Simulation summary

## Ga₂Al₂NP₃ (#6)
r²SCAN+D3(BJ) results
remark: doubtful: it includes the strain energy of another functional's geometry
energy relative to the ordered C2 structure: 1.373 meV/atom

## Ag₂In₂SeTe₃ (#6), Pm ordering, 50% unlike pairs
PET-MAD-S 1.6 (machine-learned potential) results
energy relative to the ordered C2 structure: 63.67 meV/atom

## InGaAs₂ (#1)
PET-OMAD-S (machine-learned potential) results
energy relative to the ordered C2 structure: 0.329 meV/atom

## Nb₄AsP₃ (#9), Cc ordering, 38% unlike pairs
DFT (LDA) results
energy relative to the ordered C2 structure: -5.955 meV/atom

## In₂Ga₂AlSb₅ (#20)
PBEsol0 results
remark: doubtful: it includes the strain energy of another functional's geometry
energy relative to the ordered C2 structure: 0.294 meV/atom

## Sc₃InGa₂N₆ (#15)
LAK results
remark: doubtful: it includes the strain energy of another functional's geometry
energy relative to the ordered C2 structure: -5.539 meV/atom

## ScInSi₂O₇ (#15)
hybrid DFT (HSE06) results
remark: doubtful: it includes the strain energy of another functional's geometry
energy relative to the ordered C2 structure: 0.109 meV/atom

## TaNbP2 (Pc), Pc order with 75% unlike pairs
DFT (LDA) results
remark: doubtful: it includes the strain energy of another functional's geometry
energy relative to the ordered C2 structure: -0.071 meV/atom